First-principles data

* Hf2GaP (P63/mmc): MACE-MPA-0 (machine-learned potential) bulk modulus 115 GPa
* CaYCu2Ge2 (P-3m1): DFT (r2SCAN) (remark: doubtful: it relaxed to a cell whose proportions differ from the given one's by over 8%) bulk modulus 75 GPa
* Ca2PtGaN (P4/mmm): hybrid DFT (HSE06) bulk modulus 75 GPa
* Ti2WC2 (R3m): DFT-PBEsol bulk modulus 253 GPa
* BaGeTeO6 (P-6c2): DFT-PBEsol bulk modulus 101 GPa
* Mo5Al (Cmmm): hybrid DFT (HSE06) bulk modulus 253 GPa
* Rb2PbSb2 (Ibam): PET-OMat-S (machine-learned potential) bulk modulus 12 GPa
* Au2SnS2Se (Cmc21): DFT-PBEsol bulk modulus 14 GPa
* RbCaSbBr6 (P312): HISS+SOC bulk modulus 11 GPa
* K2TiF4Cl2 (C2/m): PBE0 bulk modulus 17 GPa
* CsKRb2Ag4Te4 (I4mm): DFT-PBEsol bulk modulus 22 GPa
* La2FeMo3C4 (C222): MACE-MPA-0 (machine-learned potential) (remark: doubtful: the cell is unstable against strain in DFT) bulk modulus 122 GPa
* MgZrIrAl (F-43m): hybrid DFT (HSE06) bulk modulus 155 GPa
* MoCu6Zn (P4/mmm): MACE-MPA-0 (machine-learned potential) bulk modulus 139 GPa
* TiIrZnAl (F-43m): DFT-PBEsol bulk modulus 184 GPa
* LaYGaIn (F-43m): HSE12 bulk modulus 58 GPa